Calculated properties

- amorphous In-Ga oxide (In:Ga = 1:2), O atom (bonded to 1 In and 2 Ga; 3.28 Å from the defect) at an O vacancy holding two H (charge 0; as two H on metals; the missing O was bonded to 3 Ga; nearest metals Ga at 1.9 Å, Ga at 2.3 Å, Ga at 2.7 Å, Ga at 3.0 Å and Ga at 3.3 Å): HSE06 on r²SCAN geometries (remark: such values missed their lab check; a learned potential made the glass; includes a lasting rearrangement of the glass) ¹⁷O quadrupole coupling constant (C_Q) 6.44 MHz
- regular Si-Si bond near the interface of SiO2 on relaxed Si0.25Ge0.75(001), 0.7 Å into the Si0.25Ge0.75 from interface 2, total charge 0, reaction: Si-Si + H2O → Si-OH + H-Si: HISS (remark: one path at one site in one model; the bonds that change differ from those named; the reactants have a lower arrangement; not checked against measurements) forward barrier height 2.09 eV, energy of reaction (final minus initial state) 0.35 eV
- bilayer of a-HfO2 on top of a-InGaZnO4, O atom (bonded to 4 Hf at 2.20 to 2.46 Å; 1.3 Å from the defect's centre; 3.0 Å into the amorphous HfO2 from the interface) at an O vacancy (charge +2; 3.7 Å into the amorphous HfO2 from the interface) in a stack: PBEsol ΔSCF on HSE06 geometries (remark: atoms' shifts narrowly missed their lab check; one small model of the interface; includes a wider rearrangement of the stack) O 1s core-electron binding energy shift (ΔCEBE), zeroed at the interior average of the amorphous HfO2 film without the defect 0.91 eV, initial-state O 1s CLS vs. the mean line of the defect-free a-HfO2 interior 1.05 eV, final-state shift ΔEFS(O 1s) vs. the mean line inside a-HfO2 without the defect -0.14 eV
- the reaction HCOOH* → COOH* + H* on Ru(0001) precovered with 1.3 hfac per nm², 1.59 nm² cell, hfac: hexafluoroacetylacetonate: harmonic transition-state theory on optB88-vdW//rev-vdW-DF2 (remark: the same calculation in rev-vdW-DF2 missed its lab check on clean surfaces' barriers) log10 of the reverse reaction rate per site in s⁻¹ at unit coverages and 300 °C 4.6